First-principles data

At the rev-vdW-DF2 level, one iridium atom incorporated on the nickel sublattice of NiAl at 4.2 Å below the Al/Ni-terminated (110) face shows a height h of Ir above the top atoms of the bare surface of -4.14 Å, an off-site displacement of Ir of 0.02 Å, a nearest-neighbor Ir–Al distance of 2.54 Å, a nearest-neighbor Ir–Ni distance of 2.86 Å, a Bader charge on Ir of -3.09 e and a maximal displacement magnitude among host atoms of 0.08 Å.

According to rev-vdW-DF2, one iridium atom replacing silicon in the outermost plane of the silicon-terminated (111) face of TiSi₂ in the C54 structure (indexed with a < b < c) (remark: the clean surface is partly reconstructed) has a height h of Ir above the top atoms of the bare surface of -0.20 Å, an off-site displacement of Ir of 0.27 Å, a nearest-neighbor Ir–Si distance of 2.27 Å, a nearest-neighbor Ir–Ti distance of 2.53 Å, a Bader charge on Ir of -1.64 e and a maximal displacement magnitude among host atoms of 0.34 Å.

According to rev-vdW-DF2, one iridium atom incorporated on the silicon sublattice of NiSi at 4.9 Å below the Ni/Si-terminated (111) face (axis convention b < a < c) has a height h of Ir above the top atoms of the bare surface of -4.55 Å, an off-site displacement of Ir of 0.48 Å, a nearest-neighbor Ir–Si distance of 2.47 Å, a nearest-neighbor Ir–Ni distance of 2.47 Å, a Bader charge on Ir of -0.72 e and a maximal displacement magnitude among host atoms of 0.58 Å.